Simulation summary

According to HSE, NH₄Cd₂F₅ (Pmmn) has a calculated energy gap of 5.77 eV.